First-principles data

wurtzite-type AlN with gadolinium substituted on 25% of the cation sites, no applied stress, one SQS realization with cell contents Al36Gd12N48, uniformly poled (one domain) by DFT-HSE06 (remark: the same calculation in r2SCAN+rVV10 missed its lab check) => piezoelectric tensor component d33 10.4 pm/V, piezoelectric tensor component d31 -4.7 pm/V, piezoelectric tensor component d15 -5.2 pm/V, d33,f (clamped film, along c) 6.36 pm/V
polar orthorhombic (Pca21) ZrO2 with Te on 12.5% of the cation sites, zero stress, single Zr28Te4O64 SQS, single domain, axis 1 ∥ long axis, axis 3 ∥ P (fluorite reference) by DFT-PBEsol (remark: not checked against measurements) => piezoelectric tensor component d33 -0.8 pm/V, piezoelectric tensor component d31 -3.3 pm/V, piezoelectric tensor component d32 -2.1 pm/V, piezoelectric tensor component d15 -4.9 pm/V, piezoelectric tensor component d24 8.5 pm/V, d33,f (clamped film, along c) -2.65 pm/V
Pca2₁ ZrO2 with Y on 6.25% and Ta on 6.25% of the cation sites, zero stress, single Zr28Y2Ta2O64 SQS, single domain, axis 1 ∥ long axis, axis 3 ∥ P (fluorite reference) by DFT-PBEsol (remark: not checked against measurements) => piezoelectric tensor component d33 -2.6 pm/V, piezoelectric tensor component d31 -2.6 pm/V, piezoelectric tensor component d32 -2.8 pm/V, piezoelectric tensor component d15 -3.0 pm/V, piezoelectric tensor component d24 10.0 pm/V, d33,f (clamped film, along c) -4.43 pm/V
Pca2₁ ZrO2 with 6.25% Cr on cation sites, compensated by vacancies on 1.56% of O sites, zero stress, single Zr30Cr2O63 SQS, single domain, axis 1 ∥ long axis, axis 3 ∥ P (fluorite reference) by DFT-HSE06 (remark: not checked against measurements) => piezoelectric tensor component d33 -2.4 pm/V, piezoelectric tensor component d31 -3.8 pm/V, piezoelectric tensor component d32 -1.9 pm/V, piezoelectric tensor component d15 -4.3 pm/V, piezoelectric tensor component d24 6.2 pm/V, d33,f (clamped film, along c) -3.96 pm/V
wurtzite ZnO with Mg on 50% of the cation sites, with the dopants filling adjacent basal planes in turn, stress-free, Zn24Mg24O48 cell, single domain by DFT-r2SCAN (remark: the same calculation in r2SCAN+rVV10 missed its lab check) => piezoelectric tensor component d33 16.2 pm/V, piezoelectric tensor component d31 -7.0 pm/V, piezoelectric tensor component d15 -9.5 pm/V, d33,f (clamped film, along c) 8.35 pm/V
wurtzite GaN with 8.33% Ca and 8.33% Hf on the cation sublattice, no applied stress, one SQS realization with cell contents Ga40Ca4Hf4N48, uniformly poled (one domain) by r²SCAN+rVV10 (remark: this method missed its lab check) => piezoelectric tensor component d33 5.6 pm/V, piezoelectric tensor component d31 -2.5 pm/V, piezoelectric tensor component d15 -4.1 pm/V, d33,f (clamped film, along c) 3.76 pm/V
Ga–Sc co-doped polar o-phase ZrO2 (Pca2_1) with Ga on 6.25% and Sc on 6.25% of cation sites, compensated by vacancies on 3.12% of O sites, zero stress, single Zr28Ga2Sc2O62 SQS, single domain, axis 1 ∥ long axis, axis 3 ∥ P (fluorite reference) by r²SCAN+rVV10 (remark: not checked against measurements; the polar phase is strongly distorted; uncertain, as one strain is very soft; functionals disagree widely) => piezoelectric tensor component d33 -3.7 pm/V
w-GaN:Sc with Sc at 41.7% of cation sites, located in every other (0001) cation plane, Ga28Sc20N48 supercell, zero stress, monodomain by DFT (LDA) (remark: the same calculation in r2SCAN+rVV10 missed its lab check) => piezoelectric tensor component d33 11.8 pm/V, piezoelectric tensor component d31 -4.7 pm/V, piezoelectric tensor component d15 -5.5 pm/V, d33,f (clamped film, along c) 6.64 pm/V
w-Al0.67Sc0.33N:(Ca,O) with Ca substituting 8.33% of cations and O substituting 8.33% of anions, no applied stress, one SQS realization with cell contents Al28Sc16Ca4N44O4, uniformly poled (one domain) by DFT-HSE06 (remark: the same calculation in r2SCAN+rVV10 missed its lab check) => piezoelectric tensor component d33 23.9 pm/V, piezoelectric tensor component d31 -9.1 pm/V, piezoelectric tensor component d15 -3.3 pm/V, d33,f (clamped film, along c) 12.17 pm/V
polar orthorhombic (Pca21) Hf0.5Zr0.5O2 with Mg on 9.38% of the cation sites and compensating vacancies on 4.69% of the O sites, stress-free, one quasi-random Zr15Hf14Mg3O61 cell, single domain, axis 1 the long one and 3 along the polarization as counted from fluorite by DFT-PBEsol (remark: not checked against measurements) => piezoelectric tensor component d33 -2.1 pm/V, piezoelectric tensor component d31 4.6 pm/V, piezoelectric tensor component d32 -3.5 pm/V, piezoelectric tensor component d15 6.4 pm/V, piezoelectric tensor component d24 18.7 pm/V, d33,f (clamped film, along c) -2.04 pm/V
wurtzite-type Al0.75Sc0.25N with boron substituted on 4.17% of the cation sites, no applied stress, one SQS realization with cell contents Al34Sc12B2N48, uniformly poled (one domain) by r²SCAN+rVV10 (remark: this method missed its lab check) => piezoelectric tensor component d33 14.6 pm/V, piezoelectric tensor component d31 -5.4 pm/V, piezoelectric tensor component d15 -1.9 pm/V, d33,f (clamped film, along c) 8.93 pm/V
Pca2₁ HfO2 with 12.5% Nd on cation sites, compensated by vacancies on 3.12% of O sites, zero stress, single Hf28Nd4O62 SQS, single domain, axis 1 ∥ long axis, axis 3 ∥ P (fluorite reference) by DFT-HSE06 (remark: not checked against measurements; the polar phase is strongly distorted) => piezoelectric tensor component d33 -0.5 pm/V, piezoelectric tensor component d31 -1.4 pm/V, piezoelectric tensor component d32 -1.1 pm/V, piezoelectric tensor component d15 1.9 pm/V, piezoelectric tensor component d24 8.0 pm/V, d33,f (clamped film, along c) -1.10 pm/V